## argutite (germanium dioxide), vacancy–vacancy defect pair (V_Ge–V_O), charge -1, spin 1/2, about Cs symmetry, nucleus: Ge with 6 O at 1.87 to 1.90 Å, 1.9 Å from the atom with the most spin
HSE06 hybrid DFT results
remark: the isotropic part lacks core polarization
smallest-magnitude principal value of the ⁷³Ge hyperfine tensor: 11.3 MHz
intermediate-magnitude principal value of the ⁷³Ge hyperfine tensor: 11.4 MHz
largest-magnitude principal value of the ⁷³Ge hyperfine tensor: 12.2 MHz

## zinc-blende SiGe (F-43m), P on Ge's site next to a vacancy of Si, an ordered alloy, charge -1, spin 1, about C3v symmetry, nucleus: Ge with 4 Si at 2.40 to 2.42 Å, 4.12 Å from the atom with the most spin, mean of 6 alike
HSE06 hybrid DFT results
remark: the ground state is unsure; the isotropic part lacks core polarization
smallest-magnitude principal value of the ⁷³Ge hyperfine tensor: -3.96 MHz
intermediate-magnitude principal value of the ⁷³Ge hyperfine tensor: -4.08 MHz
largest-magnitude principal value of the ⁷³Ge hyperfine tensor: -6.83 MHz

## diamond-cubic germanium, vacancy–F defect pair (V_Ge–Fᵢ), at the measured lattice, charge -2, spin 1/2, about C1 symmetry, nucleus: Ge with 4 Ge at 2.45 to 2.49 Å, 7.57 Å from the atom with the most spin
HSE06 hybrid DFT results
remark: probably depends on the cell's size; sensitive to the k-mesh; the isotropic part lacks core polarization
smallest-magnitude principal value of the ⁷³Ge hyperfine tensor: -8.20 MHz
intermediate-magnitude principal value of the ⁷³Ge hyperfine tensor: -8.52 MHz
largest-magnitude principal value of the ⁷³Ge hyperfine tensor: -13.8 MHz

## alpha-alumina (No. 167), Ge–vacancy defect pair (Ge_Al–V_O), charge 0, spin 1/2, about C1 symmetry, nucleus: Ge with 3 O at 1.95 to 2.20 Å, part of the defect and with the most spin
HSE06 hybrid DFT results
remark: the isotropic part lacks core polarization
smallest-magnitude principal value of the ⁷³Ge hyperfine tensor: -826 MHz
intermediate-magnitude principal value of the ⁷³Ge hyperfine tensor: -827 MHz
largest-magnitude principal value of the ⁷³Ge hyperfine tensor: -843 MHz